Simulation summary

At the HSE level, AuAg2Sn3 (P63/mmc) shows a calculated bandgap energy of 0.0 eV.
According to HSE12s, ordered Pt3In0.5Al0.5 (#123) has an atomic volume of 15 Å³/atom.
According to PET-MAD-S 1.6 (machine-learned potential), CaPdInGe (#160) has a formation energy of -0.5 eV per atom.
According to GGA-PBEsol, CsRb3Zn2Sn2 (#6) has an atomic volume of 39 Å³/atom.
At the GGA-PBEsol level, UCuBi2 (#129) (remark: not the ground state) shows a near-Fermi-level density of states (DOS, window half-width ≈ 0.2 eV) of 2.154 states/eV per atom, an electron spin polarization in an energy window around EF of 85.84 %, a VRH shear modulus G of 31.58 GPa, a modulus of elasticity (Hill average) of 83.84 GPa, a stiffness matrix element C11 of 111.8 GPa and a stiffness matrix element C12 of 86.28 GPa.
At the GGA-PBEsol level, CsAgZnSe2 (#67) shows an atomic volume of 28 Å³/atom.
According to r²SCAN, Ga4AlAs2Sb3 (Imm2) (-2% biaxial strain in the (100) plane) has an atomic volume of 26 Å³/atom.
According to GGA-PBEsol, CrNi2Te4 (#12) has a mean distance between the nickel site and the 9 closest atoms of 2.864 angstrom.
At the GGA-PBEsol level, TaZr2TiN2 (#38) shows an atomic volume of 14 Å³/atom.
At the BLYP level, Zr2NiAsP (#194) shows a near-Fermi-level density of states (DOS, window half-width ≈ 0.2 eV) of 0.210 states/eV per atom.
At the GGA-PBEsol level, PtCoAl (#12) shows a formation energy of -0.6 eV per atom.
According to rSCAN, ordered In0.5Ga0.5Se (#123) has a near-Fermi-level density of states (DOS, window half-width ≈ 0.4 eV) of 0.360 states/eV per atom.
At the HSE06+D3(BJ) level, Bi2S2Se (R3m) shows a calculated smallest valence-to-conduction band gap at the same k-point of 0.894 eV and a harmonic average of the effective mass of holes over crystal directions of 0.270 m₀.
According to WC, CsTiSe2 (#15) (-3% biaxial strain in the (100) plane) has a total magnetic moment per atom of 0.2 μ_B/atom.
According to optB88-vdW, Rb3CsAg2Bi2 (#6) has a harmonic average of the effective mass of holes over crystal directions of 2.178 m₀.
According to HSE12s, MnPd4Cu (#2) has a near-Fermi-level density of states (DOS, window half-width ≈ 0.4 eV) of 0.316 states/eV per atom and a max. atomic spin moment ms of 4.531 μB.
According to r²SCAN, YAg4In (#65) has an atomic volume of 21 Å³/atom.
According to BEEF-vdW, Ba3Mn2FeO9 (#156) (-0.75% biaxial strain in the (0001) plane) has a near-Fermi-level density of states (DOS, window half-width ≈ 0.4 eV) of 0.439 states/eV per atom, an electron spin polarization in an energy window around EF of 30.16 % and a max. atomic spin moment ms of 3.176 μB.
At the HSE level, NaAlO2 (#194) (on the lattice of AgAlO2) shows a mean distance to the closest neighbouring atom of 1.969 angstrom and a mean distance between the sodium site and the 2 closest atoms of 2.080 angstrom.
According to PET-OMAD-S (machine-learned potential), Ru3Pd3Al5Sn (#35) has a bulk modulus of 177 GPa.
At the r²SCAN level, MoB3 (#166) shows a formation energy of -0.3 eV per atom.
At the GGA-PBEsol level, CaMg3La2Ni4 (C222) shows a near-Fermi-level density of states (DOS, window half-width ≈ 0.2 eV) of 0.662 states/eV per atom.
At the vdW-DF-C09 level, Pt3Ni (#123) (+0.8% uniaxial strain along [001]) shows a total magnetic moment per atom of 0.3 μ_B/atom.
According to GGA-PBEsol, CuBiO2 (P21/m) (-1.5% biaxial strain in the (001) plane) has a ΔE vs. the undeformed cell of 2.295 meV/atom and an average in-plane stress (tensile positive) of -1.359 GPa.
At the HSE level, SbNiF6 (#148) (at 6 GPa) shows a total magnetic moment per atom of 0.1 μ_B/atom.
According to HSE, GaAl2N2As (#156) (remark: doubtful: it includes the strain energy of another functional's geometry) has a formation energy of -0.7 eV per atom.
According to GGA-PBEsol, PdAuAg2Si6 (#3) has a formation energy of 0.1 eV per atom.
At the HSE level, SrZn6 (P4/mmm) shows a near-Fermi-level density of states (DOS, window half-width ≈ 0.2 eV) of 0.400 states/eV per atom.
At the PET-OMat-S (machine-learned potential) level, Sc8Ge4TeSe3 (#166) (on the lattice of Sc8Si4TeSe3) shows a stiffness matrix element C44 of 61.35 GPa, a Voigt-Reuss-Hill Poisson ratio ν_VRH of 0.269, a vL (polycrystal) of 5.153 km/s, a vt (polycrystal) of 2.895 km/s and a ΘD (elastic) of 345.9 K.
According to HSE, Tl2FeSe2 (#72) (remark: not the ground state) has a formation energy of -0.5 eV per atom.
According to SevenNet-l3i5 (machine-learned potential), Hf3PAs (#63) (remark: doubtful: it relaxed to a cell whose proportions differ from the given one's by over 8%) has a lowest zone-center optical phonon frequency (negative if imaginary) of 17.81 1/cm.
According to r²SCAN, LiHf2Cl6 (#162) (at 0.5 GPa) has a calculated bandgap energy of 0.0 eV.